Calculated properties

## amorphous In-Ga-Zn oxide (In:Ga:Zn = 5:1:3), O atom (bonded to 2 In and 2 Zn; 3.67 Å from the defect) at an O vacancy (charge 0; the missing O was bonded to 2 In and 2 Zn; nearest metals Zn at 1.5 Å, In at 1.9 Å, In at 2.0 Å, Zn at 2.9 Å and Zn at 3.5 Å)
LAK on r2SCAN geometries results
remark: such values missed their lab check; a learned potential made the glass; the structure isn't a minimum in HSE06; the sign means little, as η is near 1
nuclear quadrupole coupling constant C_Q of ¹⁷O: -1.96 MHz

## non-crystalline InGaZnO$_4$ formed by cooling at 3 kelvin per picosecond, O atom (bonded to 1 Ga and 2 Zn; to 1 Ga and 3 Zn without the defect; 2.46 Å from the defect) at an O vacancy (charge 0; the missing O was bonded to 2 In and 2 Zn; nearest metals In at 1.9 Å, In at 1.9 Å, Zn at 2.2 Å, Zn at 2.3 Å and Ga at 3.4 Å)
HSE06 on r2SCAN geometries results
remark: such values missed their lab check; a learned potential made the glass
nuclear quadrupole coupling constant C_Q of ¹⁷O: 5.36 MHz

## a-In–Ga–Zn–O with cation ratio In:Ga:Zn = 1:2:1, O atom (bonded to 2 Ga and 2 Zn at 1.84 to 2.09 Å), non-defective cell, melt-quench realization 5
r2SCAN with semicore states results
remark: such values missed their lab check; a learned potential made the glass
nuclear quadrupole coupling constant C_Q of ¹⁷O: -2.63 MHz

## a-In–Ga–Zn–O with cation ratio In:Ga:Zn = 10:1:1, O atom (bonded to 2 In and 1 Ga at 1.87 to 2.02 Å), non-defective cell, melt-quench realization 5
r2SCAN with semicore states results
remark: such values missed their lab check; a learned potential made the glass
nuclear quadrupole coupling constant C_Q of ¹⁷O: 5.13 MHz